Simulation summary

Formula & Space group & Functional & Bulk modulus K [GPa] \\
\hline
La$_{2}$YAlC & No. 123 & r2SCAN & 64 \\
YScTeO$_{6}$ & No. 163 & r2SCAN & 150 \\